Computed values

Calculations on AuFe7 (space group Im-3m) with r2SCAN yield a net magnetic moment μ of 2.47 μB per atom. Calculations on Au3SmLi2 (space group P63/mmc) with r2SCAN (remark: 4f moments left out) yield a net magnetic moment μ of 0.00 μB per atom.